Formula & Space group & Theory & Conduction-band effective mass [m0] \\
\hline
ordered Cs$_{1.5}$Rb$_{0.5}$CrO$_{4}$ & P$\bar{3}$m1, #164 & DFT-r2SCAN & 5.40 \\
C$_{8}$H$_{15}$N$_{3}$S & P$\bar{1}$, #2 & r²SCAN+rVV10 & 1.80 \\
C10H8CdClN3S & P-1 & r²SCAN+rVV10 & 3.40 \\
ZnCaRb$_{2}$F$_{6}$ & Fm$\bar{3}$m, #225 & DFT-r2SCAN & 0.51 \\